Calculated properties

monoclinic Rb$_2$IrO$_2$F$_4$ in C2/m, monoclinic / HSE06 / total magnetic moment per atom 0.11 μB per atom